Computed values

gaseous Ru(CO)4(NCMe), name: (acetonitrile)tetracarbonylruthenium
functional: G0W0@ωB97X-D3(BJ)//ωB97X-D3(BJ)
remark: not checked against measurements
binding energy of occupied level 1 (counted from the highest, with levels of like energy grouped): 7.5 eV
binding energy of occupied level 2 (counted from the highest, with levels of like energy grouped): 9.2 eV
binding energy of occupied level 3 (counted from the highest, with levels of like energy grouped): 13.8 eV
binding energy of occupied level 4 (counted from the highest, with levels of like energy grouped): 14.4 eV
binding energy of occupied level 5 (counted from the highest, with levels of like energy grouped): 15.1 eV
binding energy of occupied level 6 (counted from the highest, with levels of like energy grouped): 15.5 eV

amorphous In-Zn oxide (In:Zn = 1:2), O atom (bonded to 1 In and 2 Zn; 2.85 Å from the defect) at interstitial H (charge -1; as H on metal; nearest metals Zn at 1.6 Å, In at 1.8 Å, Zn at 2.3 Å, Zn at 3.3 Å and In at 3.4 Å)
functional: r2SCAN
remark: such values missed their lab check; a learned potential made the glass; usually not the lowest form at this charge
quadrupole coupling C_Q of ¹⁷O: 3.64 MHz
field-gradient asymmetry η: 0.35

amorphous In-Ga-Zn oxide (In:Ga:Zn = 2:3:1), O atom (bonded to 3 In and 1 Zn; to 2 In and 1 Zn without the defect; 3.04 Å from the defect) at interstitial H (charge -1; as a hydroxyl; nearest metals Ga at 2.3 Å, In at 2.8 Å, In at 2.8 Å, In at 2.9 Å and Ga at 2.9 Å)
functional: r2SCAN
remark: not checked against measurements; a learned potential made the glass; metals trap two of the electrons, and in HSE06 such forms are almost never as stable as charge +1; includes a lasting rearrangement of the glass; without the cell's charged background, about 0.2 eV higher per unit of positive charge; with the core hole its sign may differ
initial-state O 1s binding-energy shift (relative to its element's mean in the defect-free film): 0.27 eV
initial-state O 1s binding-energy shift (relative to the same atom without the defect): -0.05 eV

wurtzite GaN [P63mc], W_i, charge 0, atom: N with 4 Ga at 1.95 to 1.96 Å, 4.2 Å from the defect
functional: r2SCAN ΔSCF
remark: such values missed their lab check; metastable, as the same atoms form a lower defect
core-level N 1s binding-energy shift (relative to the perfect crystal): 0.15 eV
initial-state part of the N 1s shift (relative to the perfect crystal): 0.21 eV
final-state (screening) part of the N 1s shift (relative to the perfect crystal): -0.06 eV

wurtzite AlN, Zr_Al-Si_Al pair, charge +1, spin 1/2, about C1 symmetry, nucleus: Al with 4 N at 1.86 to 1.89 Å, 3.14 Å from the atom with the most spin
functional: r2SCAN on HSE06 geometries
remark: the isotropic part lacks core polarization
isotropic ²⁷Al hyperfine coupling a: 19.9 MHz
axial ²⁷Al hyperfine coupling b (A∥ = a + 2b): 1.60 MHz

bare W(110) surface, C atom (in C12H30MoN4; bonded to 3 H and N; one of 4 alike) of reacted Mo(NtBu)2(NMe2)2 (split into C10H24MoN3 (on W) and C2H6N (on W)), coverage 0.67 per nm²
functional: PBEsol ΔSCF on r2SCAN+rVV10 geometries
remark: not checked against measurements; other products may be lower
core-level C 1s binding-energy shift (relative to C bonded to 3 H and N in gaseous Mo(NtBu)2(NMe2)2, after adding the adsorbate-free surface's work function): -0.69 eV

gaseous MgCp(SH), name: (cyclopentadienyl)(sulfanyl)magnesium
functional: binary-encounter-Bethe (BEB) theory on G0W0 levels//ωB97X-D3(BJ)
remark: not checked against measurements
electron energy at the peak of the ionization cross section: 64 eV

cubic MgO [Fm-3m], Tc_Mg, net spin 2 μB at charge +3 and 3 μB at charge +2
functional: r2SCAN
remark: one charge would lose its carrier to a band; from an extrapolated curve; such values missed their lab check
relaxation energy (charge +3, from the geometry of charge +2): 0.94 eV
Huang Rhys factor (charge +3, from the geometry of charge +2): 12

F-Si(100) surface (2×1, 1 F on each dimer atom), etch step (*Si)2(*SiF)SiF + Cl2(g) → (*Si)2SiClF + *SiClF (Cl2 breaking the Si-Si dimer bond), 1.18 nm² cell
functional: HSE06-D3(BJ)//r2SCAN+rVV10
remark: r2SCAN+rVV10 missed its lab check on barriers; a lower path may exist; for an etchant aimed at that atom, though a free one may go elsewhere
activation barrier (from the adsorbed state): 0.54 eV
transition-state energy (relative to the separated reactants): 0.33 eV
overall barrier (largest rise from any state to a later one): 0.54 eV

O vacancy with added 2 H near the interface of amorphous Al2O3 on ZnO(11-20), 0.5 Å into the ZnO from interface 1
functional: TASK
remark: one site in one model; shallow levels aren't counted; the passivant doesn't stay bonded at the defect; a nearby site is lower; a lower state of another sort isn't counted
stable charge with the Fermi level at the VBM of ZnO: 4 e
stable charge with the Fermi level at the CBM of ZnO: 2 e

[Te(H3SiO4)(OH)3] dissolved in water, seesaw, singlet, ligand bound by 1 O, protonated at O ×3; ligand, in any protonation state: silicate
functional: B3LYP-D4/C-PCM with no outer waters
O-H bond length of the most positive H: 0.969 Å
zero-point energy: 228.6 kJ/mol
coordination number of Te: 4

trigonal Ta2N [P-31m], Ar bound to the Ta vacancy, Ar next to 4 N and 5 Ta, including the vacancy's formation, Ar taken from Ar gas, removed Ta referred to the pure element
functional: PBEsol on rescaled r2SCAN geometries
remark: not checked against measurements
solution energy (without zero-point energy): 7.78 eV
solution energy (with zero-point energy from r2SCAN): 7.83 eV

CH3CH(CH3)OH* → CH3CH(CH2)OH* + H* on ethylbenzene-precovered Mo(110) (1.7 molecules/nm²), 1.75 nm² cell, PhEt: ethylbenzene
functional: harmonic transition-state theory on optB88-vdW//rev-vdW-DF2
remark: the same calculation in rev-vdW-DF2 missed its lab check on clean surfaces' barriers; the search may have missed a lower arrangement of the layer; any barrier to entering the layer is left out; may be too fast, as any rise to the separated fragments isn't counted
log10 of the reaction probability per collision from the gas (300 °C, if the layer doesn't block it): -2.6

reaction Ru(PhEt)(chd)* → Ru(cyclo[C(CHCH3)CHCHCHCHCH])(chd)* + H* on Ru(0001) precovered with 7.5 CO per nm², 1.59 nm² cell, PhEt: ethylbenzene, chd: 1,3-cyclohexadiene
functional: harmonic transition-state theory on rev-vdW-DF2
remark: this method missed its lab check on clean surfaces' barriers; the barrier may be too high, as the path starts above the reactants' lowest state; may be too fast, as any rise to the separated fragments isn't counted
log10 of the forward rate constant in s⁻¹ (200 °C): 9.4
log10 of the forward rate constant in s⁻¹ (300 °C): 10.1
log10 of the forward rate constant in s⁻¹ (400 °C): 10.6

Si–H bond-breaking reaction of the model silicon cluster Si(SiH3)3-H with water in the aqueous phase, no further explicit waters, etchant at 1 mol/L, direct path with no adduct
functional: ωB97M-V/SMD//B3LYP-D4
remark: this method missed its lab check
electronic energy of the reactant complex relative to the separated reactants: -9.4 kJ/mol
electronic energy of the transition state relative to the separated reactants (Si-O forms, Si-H breaks and H transfer): 170.4 kJ/mol
electronic energy of the product complex relative to the separated reactants: -28.0 kJ/mol

OH-terminated amorphous InGaZnO4 (6.9 OH nm⁻²), band of the bend of OH bonded to Ga and W (mixed with the W-F stretch of F bonded to W; the lower in wavenumber of 2 such; one mode per cell) at the reacting site before the step O-H* + O-WF5* → (O)2WF4* + HF (earlier: WF6 binds at O-H and loses F as HF), 1.2 nm² cell
functional: r2SCAN+rVV10
remark: such values missed their lab check in r2SCAN+rVV10; one small patch, and a learned potential made the glass
harmonic wavenumber: 700 cm-1